the surface reaction CH2C(O)CHC(CH2)O_ads → CH2CCHC(CH2)O_ads + O_ads on single-crystal Mo(111) was studied in harmonic transition-state theory on r2SCAN+rVV10//rev-vdW-DF2 (remark: the same calculation in rev-vdW-DF2 missed its lab check on barriers), where its log10 of the forward rate constant in s⁻¹ at 200 °C equals 4.1, its log10 of the forward rate constant in s⁻¹ at 300 °C equals 5.7, its log10 of the forward rate constant in s⁻¹ at 400 °C equals 6.8 and its log10 of the reverse rate constant in s⁻¹ at 300 °C, per site at unit coverages equals -2.6. Within harmonic transition-state theory on optB88-vdW//rev-vdW-DF2, the reaction CH2CH* + O* → CH2C* + OH* on Co(0001) (remark: the same calculation in rev-vdW-DF2 missed its lab check on barriers) is found to have a log10 of the forward rate constant in site⁻¹ s⁻¹ at 200 °C and unit coverages of 2.9, a log10 of the forward rate constant in site⁻¹ s⁻¹ at 300 °C and unit coverages of 4.7, a log10 of the forward rate constant in site⁻¹ s⁻¹ at 400 °C and unit coverages of 6.0 and a log10 of the reverse rate constant in s⁻¹ at 300 °C, per site at unit coverages of 4.5. the reaction Rh(C2H4)2(Cp)* → Rh(cyclo[CCHCHCHCH])(C2H4)2* + H* on Rh(211) was studied in harmonic transition-state theory on RPBE//rev-vdW-DF2 (remark: the barrier may be far too high, as the path may not begin at the reactant's lowest pose; only an estimate, as no saddle converged), where its log10 of the forward rate constant in s⁻¹ at 200 °C equals 8.5, its log10 of the forward rate constant in s⁻¹ at 300 °C equals 9.4, its log10 of the forward rate constant in s⁻¹ at 400 °C equals 10.1, its log10 of the reverse rate constant in s⁻¹ at 300 °C, per site at unit coverages equals -4.8 and its log10 of the probability of reaction per surface impingement from the gas at 300 °C equals -7.0. Within harmonic transition-state theory on r2SCAN+rVV10//rev-vdW-DF2, the reaction Al(CH3)Cl* → Al(CH3)* + Cl* on Al-terminated θ-CuAl2(001) (remark: the same calculation in rev-vdW-DF2 missed its lab check on barriers) is found to have a log10 of the forward rate constant in s⁻¹ at 200 °C of 7.4, a log10 of the forward rate constant in s⁻¹ at 300 °C of 8.4, a log10 of the forward rate constant in s⁻¹ at 400 °C of 9.1 and a log10 of the reverse rate constant in s⁻¹ at 300 °C, per site at unit coverages of 9.4. Within harmonic transition-state theory on optB88-vdW//rev-vdW-DF2, the Rh(PF3)3* → Rh(PF3)2* + PF3* step on Si-terminated RhSi(011), MnP prototype, with b < a < c (remark: the same calculation in rev-vdW-DF2 missed its lab check on barriers) is found to have a log10 of the forward rate constant in s⁻¹ at 200 °C of 4.9, a log10 of the forward rate constant in s⁻¹ at 300 °C of 6.2, a log10 of the forward rate constant in s⁻¹ at 400 °C of 7.1 and a log10 of the reverse rate constant in s⁻¹ at 300 °C, per site at unit coverages of 3.2. dissociation of adsorbed SiClCH2CHCH2 into adsorbed SiCH2CHCH2 and an adsorbed Cl atom on Si-terminated IrSi(011) (axes b < a < c) was studied in harmonic transition-state theory on optB88-vdW//rev-vdW-DF2 (remark: the same calculation in rev-vdW-DF2 missed its lab check on barriers; the saddle has no imaginary mode on a rigid slab), where its log10 of the forward rate constant in s⁻¹ at 200 °C equals 7.6, its log10 of the forward rate constant in s⁻¹ at 300 °C equals 8.4, its log10 of the forward rate constant in s⁻¹ at 400 °C equals 9.0 and its log10 of the reverse rate constant in s⁻¹ at 300 °C, per site at unit coverages equals 7.1. CH2NCH* → CH2N* + CH* on Si-terminated tetragonal MoSi2(112) was studied in harmonic transition-state theory on r2SCAN+rVV10//rev-vdW-DF2 (remark: the same calculation in rev-vdW-DF2 missed its lab check on barriers; the surface itself rearranges), where its log10 of the forward rate constant in s⁻¹ at 200 °C equals -1.8, its log10 of the forward rate constant in s⁻¹ at 300 °C equals 0.8, its log10 of the forward rate constant in s⁻¹ at 400 °C equals 2.7 and its log10 of the reverse rate constant in s⁻¹ at 300 °C, per site at unit coverages equals -5.2. Within harmonic transition-state theory on r2SCAN+rVV10//rev-vdW-DF2, the reaction SiN(C(CH3)(NCH3))(CH3)* → Me-amd* + Si* on Ru(10-15) (Me-amd: N,N'-dimethylacetamidinate) (remark: the same calculation in rev-vdW-DF2 missed its lab check on barriers) is found to have a log10 of the forward rate constant in s⁻¹ at 200 °C of 7.3, a log10 of the forward rate constant in s⁻¹ at 300 °C of 8.2, a log10 of the forward rate constant in s⁻¹ at 400 °C of 8.9 and a log10 of the reverse rate constant in s⁻¹ at 300 °C, per site at unit coverages of 3.1. the reaction CH3NC(CH3)(O)NCH3* → Me-amd* + O* on Cu(111) (Me-amd: N,N'-dimethylacetamidinate) was studied in harmonic transition-state theory on RPBE//rev-vdW-DF2, where its log10 of the forward rate constant in s⁻¹ at 200 °C equals 10.6, its log10 of the forward rate constant in s⁻¹ at 300 °C equals 11.1, its log10 of the forward rate constant in s⁻¹ at 400 °C equals 11.4 and its log10 of the reverse rate constant in s⁻¹ at 300 °C, per site at unit coverages equals -2.8. the reaction Ni(tmeda)Cl2* + Si* → Ni(tmeda)Cl* + SiCl* on Ni-terminated δ-Ni2Si(100) (axes b < a < c) (tmeda: tetramethylethylenediamine) was studied in harmonic transition-state theory on r2SCAN+rVV10//rev-vdW-DF2 (remark: the same calculation in rev-vdW-DF2 missed its lab check on barriers; the surface itself rearranges), where its log10 of the forward rate constant in site⁻¹ s⁻¹ at 200 °C and unit coverages equals 7.3, its log10 of the forward rate constant in site⁻¹ s⁻¹ at 300 °C and unit coverages equals 8.4, its log10 of the forward rate constant in site⁻¹ s⁻¹ at 400 °C and unit coverages equals 9.1 and its log10 of the reverse rate constant in s⁻¹ at 300 °C, per site at unit coverages equals -3.1. Ir(CH2CCH2)(CO)3* → Ir(CO)3* + CH2CCH2* on Ir(111) was studied in harmonic transition-state theory on rev-vdW-DF2 (remark: this method missed its lab check on barriers; a lower path, on which other bonds change too, may exist), where its log10 of the forward rate constant in s⁻¹ at 200 °C equals 3.7, its log10 of the forward rate constant in s⁻¹ at 300 °C equals 5.4, its log10 of the forward rate constant in s⁻¹ at 400 °C equals 6.6 and its log10 of the reverse rate constant in s⁻¹ at 300 °C, per site at unit coverages equals 3.3. *Rh(C2H5)(CO)2 → *Rh(C2H4)(CO)2 + *H on the Al/Rh-terminated RhAl(110) facet was studied in harmonic transition-state theory on optB88-vdW//rev-vdW-DF2 (remark: the same calculation in rev-vdW-DF2 missed its lab check on barriers; the barrier may be too low, as DFT didn't follow the whole path), where its log10 of the forward rate constant in s⁻¹ at 200 °C equals 8.7, its log10 of the forward rate constant in s⁻¹ at 300 °C equals 9.4, its log10 of the forward rate constant in s⁻¹ at 400 °C equals 9.8 and its log10 of the reverse rate constant in s⁻¹ at 300 °C, per site at unit coverages equals 4.0. the reaction CH3CCHC* → CH2CCHC* + H* on Ni/Si-terminated NiSi(111) was studied in harmonic transition-state theory on RPBE//rev-vdW-DF2, where its log10 of the forward rate constant in s⁻¹ at 200 °C equals -3.3, its log10 of the forward rate constant in s⁻¹ at 300 °C equals -0.7, its log10 of the forward rate constant in s⁻¹ at 400 °C equals 1.2 and its log10 of the reverse rate constant in s⁻¹ at 300 °C, per site at unit coverages equals 2.9. the conversion of adsorbed TaCl5 and adsorbed AlI2 into adsorbed TaCl4 and adsorbed AlClI2 on Al-terminated Al3Ta(110) was studied in harmonic transition-state theory on RPBE//rev-vdW-DF2, where its log10 of the forward rate constant in site⁻¹ s⁻¹ at 200 °C and unit coverages equals 9.3, its log10 of the forward rate constant in site⁻¹ s⁻¹ at 300 °C and unit coverages equals 9.8 and its log10 of the forward rate constant in site⁻¹ s⁻¹ at 400 °C and unit coverages equals 10.2. Within harmonic transition-state theory on r2SCAN+rVV10//rev-vdW-DF2, the surface reaction N(CH3)3_ads → CH3N(CH2)CH3_ads + H_ads on single-crystal Ni(111) (remark: the same calculation in rev-vdW-DF2 missed its lab check on barriers) is found to have a log10 of the forward rate constant in s⁻¹ at 200 °C of 5.2, a log10 of the forward rate constant in s⁻¹ at 300 °C of 6.5, a log10 of the forward rate constant in s⁻¹ at 400 °C of 7.4, a log10 of the reverse rate constant in s⁻¹ at 300 °C, per site at unit coverages of 4.8 and a log10 of the probability of reaction per surface impingement from the gas at 300 °C of -0.2. Within harmonic transition-state theory on rev-vdW-DF2, the reaction Al(CH3CH(CH3)O)* → Al* + CH3CH(CH3)O* on Al-terminated γ-TiAl(110) (remark: this method missed its lab check on barriers; the saddle has no imaginary mode on a rigid slab) is found to have a log10 of the forward rate constant in s⁻¹ at 200 °C of 4.3, a log10 of the forward rate constant in s⁻¹ at 300 °C of 5.6, a log10 of the forward rate constant in s⁻¹ at 400 °C of 6.6 and a log10 of the reverse rate constant in s⁻¹ at 300 °C, per site at unit coverages of 9.4. bond scission in Ta(HBr)NBr2* to give TaNBr2* and HBr* on the N-terminated ε-TaN(10-11) slab was studied in harmonic transition-state theory on optB88-vdW//rev-vdW-DF2 (remark: the same calculation in rev-vdW-DF2 missed its lab check on barriers; no saddle, as the path falls straight to the products), where its log10 of the forward rate constant in s⁻¹ at 200 °C equals 12.0, its log10 of the forward rate constant in s⁻¹ at 300 °C equals 12.0, its log10 of the forward rate constant in s⁻¹ at 400 °C equals 12.0 and its log10 of the reverse rate constant in s⁻¹ at 300 °C, per site at unit coverages equals 5.7. Within harmonic transition-state theory on rev-vdW-DF2, the reaction Ti(CH3NCH2)(N(CH3)2)Cl2* → Ti(N(CH3)2)Cl2* + CH3NCH2* on Si-terminated C54-TiSi2(111) (remark: this method missed its lab check on barriers; only an estimate, as no saddle converged) is found to have a log10 of the forward rate constant in s⁻¹ at 200 °C of 4.9, a log10 of the forward rate constant in s⁻¹ at 300 °C of 6.5, a log10 of the forward rate constant in s⁻¹ at 400 °C of 7.6 and a log10 of the reverse rate constant in s⁻¹ at 300 °C, per site at unit coverages of 1.9. Within harmonic transition-state theory on r2SCAN+rVV10//rev-vdW-DF2, the HfSi(210) surface reaction HCN* → CH* + N* (Si-terminated slab, cell edges b < c < a) (remark: the same calculation in rev-vdW-DF2 missed its lab check on barriers) is found to have a log10 of the forward rate constant in s⁻¹ at 200 °C of 4.5, a log10 of the forward rate constant in s⁻¹ at 300 °C of 6.0, a log10 of the forward rate constant in s⁻¹ at 400 °C of 7.1, a log10 of the reverse rate constant in s⁻¹ at 300 °C, per site at unit coverages of -2.5 and a log10 of the probability of reaction per surface impingement from the gas at 300 °C of 0.0. the reaction Ti(NH3)Br4* → Ti(NH3)Br3* + Br* on N/Ti-terminated TiN(100) was studied in harmonic transition-state theory on optB88-vdW//rev-vdW-DF2 (remark: the same calculation in rev-vdW-DF2 missed its lab check on barriers), where its log10 of the forward rate constant in s⁻¹ at 200 °C equals 4.8, its log10 of the forward rate constant in s⁻¹ at 300 °C equals 6.1 and its log10 of the forward rate constant in s⁻¹ at 400 °C equals 7.1. *NH3 → *NH2 + *H on the Al/Co-terminated CoAl(110) facet was studied in harmonic transition-state theory on RPBE//rev-vdW-DF2, where its log10 of the forward rate constant in s⁻¹ at 200 °C equals 2.4, its log10 of the forward rate constant in s⁻¹ at 300 °C equals 4.1, its log10 of the forward rate constant in s⁻¹ at 400 °C equals 5.4, its log10 of the reverse rate constant in s⁻¹ at 300 °C, per site at unit coverages equals 1.6 and its log10 of the probability of reaction per surface impingement from the gas at 300 °C equals -7.9. the reaction cyclo[CH(Si)CHCHCHCH]* → (Cp)* + Si* on Si-terminated ZrSi2(021) (axes c < a < b) was studied in harmonic transition-state theory on optB88-vdW//rev-vdW-DF2 (remark: the same calculation in rev-vdW-DF2 missed its lab check on barriers; the saddle has no imaginary mode on a rigid slab), where its log10 of the forward rate constant in s⁻¹ at 200 °C equals 8.7, its log10 of the forward rate constant in s⁻¹ at 300 °C equals 9.3, its log10 of the forward rate constant in s⁻¹ at 400 °C equals 9.7 and its log10 of the reverse rate constant in s⁻¹ at 300 °C, per site at unit coverages equals 7.7. the reaction MoO(OH)Cl2* → MoO2Cl2* + H* on Si-terminated Mo5Si3(110) was studied in harmonic transition-state theory on optB88-vdW//rev-vdW-DF2 (remark: the same calculation in rev-vdW-DF2 missed its lab check on barriers; a bond is so stretched that an adsorbate may be little more than its pieces; a lower path, on which other bonds change too, may exist; the barrier may be far too high, as the path may not begin at the reactant's lowest pose), where its log10 of the forward rate constant in s⁻¹ at 200 °C equals -1.8, its log10 of the forward rate constant in s⁻¹ at 300 °C equals 0.8 and its log10 of the forward rate constant in s⁻¹ at 400 °C equals 2.6. the reaction SiHN(C(CH3)(NCH3))(CH3)* → Me-amd* + SiH* on Ru/Si-terminated CsCl-type RuSi(110) (Me-amd: N,N'-dimethylacetamidinate) was studied in harmonic transition-state theory on optB88-vdW//rev-vdW-DF2 (remark: the same calculation in rev-vdW-DF2 missed its lab check on barriers), where its log10 of the forward rate constant in s⁻¹ at 200 °C equals 6.8, its log10 of the forward rate constant in s⁻¹ at 300 °C equals 7.8, its log10 of the forward rate constant in s⁻¹ at 400 °C equals 8.5 and its log10 of the reverse rate constant in s⁻¹ at 300 °C, per site at unit coverages equals 11.1. Within harmonic transition-state theory on rev-vdW-DF2, the reaction Mo((CH3)3CN)2(N(CH3)2)2* → Mo((CH3)3CN)(N(CH3)2)2* + (CH3)3CN* on Mo/N-terminated β-Mo2N(001) (remark: this method missed its lab check on barriers; the program warned about an electronic state) is found to have a log10 of the forward rate constant in s⁻¹ at 200 °C of 0.0, a log10 of the forward rate constant in s⁻¹ at 300 °C of 2.3, a log10 of the forward rate constant in s⁻¹ at 400 °C of 4.0, a log10 of the reverse rate constant in s⁻¹ at 300 °C, per site at unit coverages of -0.2 and a log10 of the probability of reaction per surface impingement from the gas at 300 °C of 0.0. Cl atom transfer from adsorbed SiCl2N(CH3)2 to the Si-terminated NbSi2(10-12) surface, leaving SiClN(CH3)2* was studied in harmonic transition-state theory on rev-vdW-DF2 (remark: this method missed its lab check on barriers), where its log10 of the forward rate constant in s⁻¹ at 200 °C equals 7.8, its log10 of the forward rate constant in s⁻¹ at 300 °C equals 8.7, its log10 of the forward rate constant in s⁻¹ at 400 °C equals 9.3 and its log10 of the reverse rate constant in s⁻¹ at 300 °C, per site at unit coverages equals 5.5. Within harmonic transition-state theory on rev-vdW-DF2, the reaction SiH2CH3* → CH3* + SiH2* on Si-terminated Mo3Si(110) (remark: this method missed its lab check on barriers) is found to have a log10 of the forward rate constant in s⁻¹ at 200 °C of 1.6, a log10 of the forward rate constant in s⁻¹ at 300 °C of 3.5, a log10 of the forward rate constant in s⁻¹ at 400 °C of 4.8 and a log10 of the reverse rate constant in s⁻¹ at 300 °C, per site at unit coverages of 5.1. Within harmonic transition-state theory on r2SCAN+rVV10//rev-vdW-DF2, Cl atom transfer from adsorbed SiBr2Cl to the Si-terminated TaSi2(10-12) surface, leaving SiBr2* (remark: the same calculation in rev-vdW-DF2 missed its lab check on barriers) is found to have a log10 of the forward rate constant in s⁻¹ at 200 °C of 11.4, a log10 of the forward rate constant in s⁻¹ at 300 °C of 11.6, a log10 of the forward rate constant in s⁻¹ at 400 °C of 11.7 and a log10 of the reverse rate constant in s⁻¹ at 300 °C, per site at unit coverages of 9.4. Within harmonic transition-state theory on r2SCAN+rVV10//rev-vdW-DF2, the TiSi(210) surface reaction SiH3Cl* → SiH3* + Cl* (Si-terminated slab, cell edges b < c < a) (remark: the same calculation in rev-vdW-DF2 missed its lab check on barriers) is found to have a log10 of the forward rate constant in s⁻¹ at 200 °C of 12.2, a log10 of the forward rate constant in s⁻¹ at 300 °C of 12.3, a log10 of the forward rate constant in s⁻¹ at 400 °C of 12.4, a log10 of the reverse rate constant in s⁻¹ at 300 °C, per site at unit coverages of 9.6 and a log10 of the probability of reaction per surface impingement from the gas at 300 °C of 0.0.